DFT results

Ba3ZrHf2O9 (space group Cmmm) by PBE -> calculated lowest direct bandgap 3.628 eV
SrHfO3 (space group R3m, no. 160), under 10 GPa by PBEsol -> cell volume per atom 13.1 Å^3/atom
InGaZnO4 (space group R3m, no. 160) by PBE -> heat of formation -1.64 eV/atom
CdMgSn2O6 (space group R3, no. 146) by MACE-MPA-0 (machine-learned potential) (remark: without LO-TO splitting) -> highest Γ-point phonon frequency 601 cm^-1
half-Heusler NiTiSb, with the lattice vectors of NiMnSb by PBEsol -> wavenumber of the lowest-lying optical phonon at the Brillouin zone centre (negative if imaginary) 226.1 cm^-1
LaLuGa2O6 (space group P4/mmm, no. 123) by MACE-MPA-0 (machine-learned potential) -> wavenumber of the lowest-lying optical phonon at the Brillouin zone centre (negative if imaginary) -260.8 cm^-1
vacancy-ordered double perovskite Cs2HfCl6 by PET-OMat-S+D3(BJ) (machine-learned potential) -> Hill-averaged shear modulus GH 5.29 GPa, Young's modulus E in the Hill approximation 14.26 GPa, second-order elastic constant C11 20.46 GPa, second-order elastic constant C12 13.05 GPa, second-order elastic constant C44 6.72 GPa, Poisson's ratio from the Hill-averaged bulk and shear moduli 0.347
Zn3SSeTe (space group P3m1, no. 156) by PW91 -> ΘD (elastic) 248.3 K